Simulation summary

PBE+rVV10L gives Sn₂SiGe₃ [No. 44] (remark: doubtful) a near-Fermi-level density of states (DOS, window half-width ≈ 0.2 eV) of 0.055 states/eV per atom.
DFT (PBEsol) predicts that the neutral Va_{In} defect in CuAu-ordered In₀.₅Ga₀.₅Sb [No. 115] (32-site supercell, all Δμ = 0 relative to the elemental phases) (remark: doubtful) has an energy of formation of 1.52 eV.
DFT (LDA) predicts that a sheet of 4Hb-TaSe2 [P63/mmc] (4 layers) (remark: doubtful) has an E_vac − E_F of 5.68 eV.
DFT (r2SCAN) predicts that KNa3Ga6 [I4mm] (remark: doubtful: the cell and its end members may not have kept one structure) has an energy of mixing ΔE_mix (reference states: K₂Ga₃ and Na₂Ga₃, both in space group I4/mmm) of 10.08 meV atom⁻¹.
DFT (PBE) predicts that the (11-20) surface of K4NaCl5 [R-3m] (4.4 Å film) has an EA of 1.58 eV.
DFT (PBEsol) predicts that Ta₂BP [No. 166] has a softest optical mode frequency at q = 0 (negative if unstable) of 131.6 cm-1.
DFT (r2SCAN) gives the AgCu₂Al₃ (100) surface [No. 5] (6.8 Å thin film) (remark: doubtful: it includes the strain energy of another functional's geometry) a surface energy σ of 0.61 J/m².
PBE0 predicts that ordered GaSe₀.₅S₀.₅ [No. 187] has a calculated largest gap near E_F of 2.695 eV and a calculated E_LUMO − E_HOMO of 2.695 eV.